First-principles data

compound  symmetry  theory  shortest distance from Se to another atom [Å]
monoclinic Se  C2/m  PBE+D3(BJ)  2.652